Simulation summary

According to GGA-PBEsol, In4GaAl2P7 [#160] (-2% strain applied along the [0001] axis) has a lattice parameter along the a axis of 4.047 Å, a lattice parameter c of 67.81 Å, a ρ of 4.142 g cm⁻³, a mean nearest-neighbor separation of 2.413 Å, a minimum first-shell coordination distance d_min of Al of 2.334 Å and a longest Al–X distance (X = first-shell neighbor) of 2.427 Å. According to r²SCAN, V2CSi [#59] (at 3 GPa) has a lattice parameter along the a axis of 2.925 Å, a b-axis lattice constant of 3.965 Å, a lattice parameter c of 8.024 Å, a ρ of 5.066 g cm⁻³, a mean nearest-neighbor separation of 2.128 Å and an average distance from the V site to the atoms in its nearest-neighbour shell of 2.185 Å. According to GGA-PBE, NaLiTaNbO6 [#146] (+1.2% strain applied along the [0001] axis) has a lattice parameter along the a axis of 5.322 Å, a lattice parameter c of 15.47 Å, a ρ of 5.249 g cm⁻³, a mean nearest-neighbor separation of 1.974 Å, a minimum first-shell coordination distance d_min of O of 1.892 Å and a longest O–X distance (X = first-shell neighbor) of 2.162 Å. At the r²SCAN level, ZrTi3S8 [#21] ((001) in-plane biaxial strain of -1.5%) shows a lattice parameter along the a axis of 6.816 Å, a b-axis lattice constant of 10.39 Å, a lattice parameter c of 7.003 Å, a ρ of 3.289 g cm⁻³, a mean nearest-neighbor separation of 2.410 Å and a minimum first-shell coordination distance d_min of Zr of 2.510 Å. At the GGA-PBE level, WVO4 [#65] (-2.4% strain applied along the [100] axis) shows a lattice parameter along the a axis of 6.485 Å, a b-axis lattice constant of 6.839 Å, a lattice parameter c of 2.901 Å, a ρ of 7.712 g cm⁻³, a mean nearest-neighbor separation of 1.953 Å and a minimum first-shell coordination distance d_min of V of 1.965 Å. According to GGA-PBEsol, MgCdNF [#156] (at 1.5 GPa) has a lattice parameter along the a axis of 3.489 Å, a lattice parameter c of 5.697 Å, a ρ of 4.693 g cm⁻³, a mean nearest-neighbor separation of 2.036 Å, a minimum first-shell coordination distance d_min of N of 2.053 Å and a longest N–X distance (X = first-shell neighbor) of 2.057 Å. At the GGA-PBEsol level, GeSiO4 [C2] (at 3 GPa) shows a lattice parameter along the a axis of 4.713 Å, a b-axis lattice constant of 8.759 Å, a lattice parameter c of 8.094 Å, a ρ of 3.275 g cm⁻³, a mean nearest-neighbor separation of 1.645 Å and a minimum first-shell coordination distance d_min of Si of 1.605 Å. At the GGA-PBE level, ScCr6AlGe5 [#187] shows a lattice parameter along the a axis of 5.022 Å and a lattice parameter c of 8.385 Å.